Zr₂Pt₂Cu₂InAl in P4̄m2 by r2SCAN meta-GGA -> bare plasma frequency ωpl 2.91 eV, Fermi velocity vF (rms) 3.77 ×10⁵ m/s, ρ0 × λ 23.9 ×10⁻¹⁶ Ω m², smallest principal plasma frequency 2.79 eV, maximum plasma frequency 2.97 eV, ρ0λ along the best axis 23.6 ×10⁻¹⁶ Ω m²
AcGa₂BO₆ in C2/c by r2SCAN meta-GGA -> volume 13 Å³ per atom
CeCd(PO₄)₂ in I4̄m2 by r2SCAN meta-GGA -> electric field gradient (EFG) Vzz at cerium nuclei -8.95 ×10²¹ V/m², Ce-site field-gradient asymmetry parameter 0.00, electric field gradient (EFG) Vzz at cadmium nuclei -1.43 ×10²¹ V/m², Cd-site field-gradient asymmetry parameter 0.00
ScAg₃Al₂ in P6₃/mmc by r2SCAN meta-GGA -> ε2 at 3 eV excluding the intraband (Drude) term 12, ε2 at 5 eV excluding the intraband (Drude) term 5.6